First-principles data

PBEsol gives Cs2HfS3 (space group P21/m) (remark: doubtful) a directionally averaged hole effective mass (harmonic mean) of 0.853 m_e.